Computed values

When NaSrSb (sodium strontium antimonide) in #216 (type: ZrBeSi) is calculated with the RPA on a second structure type (on r2SCAN's orbitals), the RPA relative energy of the ZrBeSi-type structure is 15 meV/atom.
When WMo2N3 (tungsten molybdenum nitride) in #38 is calculated with r2SCAN, the crystal density is 10.57 g/cc, the ΔE vs. competing phases is 27 meV/atom, the atomisation energy per atom is 6.10 eV per atom and the N(E_F) is 0.15 per eV per atom.
When CrH3 (chromium hydride) in #167 is calculated with a study of an altermagnet's splitting in HSE06 (with r2SCAN+rVV10's k-mesh correction), the HSE06-calculated average altermagnetic (AM) splitting of opposite-spin bands is 0.000 eV.
We ran r2SCAN on Y2IrGe2 (yttrium iridium germanide) in #12 and found that its compression modulus is 106 GPa.